Computed values

At the ωB97M-V//ωB97X-D3(BJ) level, the breakup of the free negative ion HfH$_{2}$Cl⁻ into HfH$_{2}$ and Cl⁻ fragments (remark: not checked against measurements; spin-contaminated) shows an E$_{diss}$ at 0 K of 2.59 eV.
According to PBEsol ΔSCF on r2SCAN+rVV10 geometries, an O atom (bonded to O, and to 2 Rh of the surface) of intact adsorbed O2 on adsorbate-free Rh(111) (at a coverage of 1.01/nm²) has an O 1s BE (vs. E$_{F}$, one-point calibration to experiment) of 531.55 eV.